Calculations on Ru2AlSn (P4/mmm) with r2SCAN yield a bulk modulus K of 216 GPa.
With PET-OMat-S (machine-learned potential), we obtain for Hf₂SnSiO₈ (Cmm2, no. 35) a bulk modulus K of 210 GPa.